According to r2SCAN+U, Ca2TaMoO6 (P21/m) has a density of 6.14 g/cm³ and an energy above competing phases of -20 meV/atom.
At the DFT-r2SCAN level, the (001) surface of CeOs2B2C (I4/mmm) shows a surface energy of 1.83 J/m2.
According to DFT-r2SCAN, La1 Mn1 O6 Ru1 (P312) has a largest atomic moment of 2.45 μB, a magnetisation of 0.00 T and a lead of parallel spins over the best other order of -76 meV per magnetic atom.
According to DFT-r2SCAN, Ge1 Li1 Mn1 Pt1 (F-43m) has a largest atomic moment of 3.95 μB, a magnetisation of 0.83 T, a size of the spin polarisation at Fermi level of 54 % and a lead of parallel spins over the best other order of 151.8 meV per magnetic atom.
According to HSEsol, Cl7 Ge1 Lu1 (R-3) has a net moment of 0.00 μB/atom.
According to DFT-r2SCAN, Ge3 Ni1 Tb1 (Cmmm) (remark: 4f moments left out) has a net moment of 0.00 μB/atom.
At the DFT-r2SCAN level, MoCo2ZnAl4 (I4/mmm) shows a shear modulus of 118.7 GPa and a Young's modulus of 288 GPa.
According to DFT-r2SCAN, Li4 O7 Ta2 (P4mm) has a net moment of 0.00 μB/atom.
According to DFT-PBE, Heusler MgPd2In has a volume of 17.1 Å³/atom.
At the DFT-HSE06 level, Br2 Cs1 Cu1 (Cmcm) shows a computed least direct gap of 3.55 eV.
At the r2SCAN+rVV10 fit to orders level, Al1 Cr1 Se3 (P-3m1) shows a magnon bandwidth by the fit to orders of 138 meV and a Curie-Weiss temperature by the fit to orders of 534 K.
In the lab, Ni1 Sn1 (phase not stated) shows a formation enthalpy of -62.7 kJ/mol (298 K). According to DFT-PBE, Ni1 Sn1 (P6_3/mmc) has an energy of formation of -0.25 eV/atom.